Simulation summary

crystal, symmetry, case, functional, remark, result
WLiSbO6, Pbcn, -, r2SCAN, -, D_calc 6.64 g/cm^3; ΔE vs. competing phases -5 meV atom⁻¹; cohesive energy E_c 5.30 eV atom⁻¹
BaCu2S2, I4/mmm, (110) surface, r2SCAN, -, surface energy γ 0.51 J m⁻²
TiEr2S5, C2/c, -, r2SCAN+rVV10, 4f levels left out, calculated band gap 0.17 eV
YZrIrO6, P2/c, -, r2SCAN, -, magnetic moment 0.00 μB/atom